DFT results

* 4H-silicon carbide, Ta(C) center, on the 2a site with 4 Si neighbours at a mean 1.89 Å: HSE06 distance from the Ta atom to its nearest neighbour, Si (charge 0) 2.26 Å, displacement of the Ta atom from the lattice site (charge 0) 1.02 Å, distance from the Ta atom to its nearest neighbour, C (charge -1) 2.26 Å, displacement of the Ta atom from the lattice site (charge -1) 0.98 Å